Calculations on spinel Ni2GeO4 with hybrid DFT (HSE06) yield a magnetization M of 0.57 μB per atom.

With DFT-PBEsol, we obtain for tetragonal ScNb2Al4 (I4/mmm, #139) a single-crystal elastic constant C33 of 204.1 GPa, a single-crystal elastic constant C44 of 85.16 GPa, a Poisson's ratio (Voigt–Reuss–Hill average) of 0.231, a longitudinal sound velocity vl (polycrystalline) of 7.068 km/s, a transverse elastic wave velocity in the polycrystal of 4.179 km/s and an elastic Debye temperature θD of 530.5 K.